{"compound": "Ge7C3", "space_group": "#8", "system": "at the lattice parameters of Si7C3", "method": "PBEsol", "remark": "doubtful", "DOS within ~0.2 eV of E_F [states/eV per atom]": 0.123}
{"compound": "In3O", "space_group": "#167", "method": "r2SCAN", "DOS within ~0.2 eV of E_F [states/eV per atom]": 0.275}
{"compound": "CrAsS4", "space_group": "#12", "system": "C2/m configuration 2 prior to optimization", "method": "rVV10", "DOS within ~0.2 eV of E_F [states/eV per atom]": 0.541, "electron spin polarization in an energy window around E_F [%]": 28.44, "largest on-site spin moment [μB]": 2.203, "total energy with respect to the C2/m structure (form 1) [meV per atom]": -30.83}
{"compound": "Hf2WSi2Ge", "space_group": "#65", "method": "HSE06", "DOS within ~0.2 eV of E_F [states/eV per atom]": 0.470}